rVV10 run on In2Ga2Se3Te (Cm) finished: shear modulus (Hill average) = 14.65 GPa, Young's modulus (Hill average) = 37.55 GPa, Poisson's ratio (Hill average) = 0.282